First-principles data

monoclinic ordered CuAl₀.₅Ga₀.₅SeTe (space group C2) by r2SCAN → atomic volume 24.5 Å³ per atom
trigonal Al₄N₃P (space group P3m1), at 12 GPa by HSE06 → atomic volume 11.6 Å³ per atom